Calculated properties

cubic scandium iridium telluride (ScIrTe) in F-43m was studied in DFT-r2SCAN, where its E_form equals -1.02 eV atom⁻¹.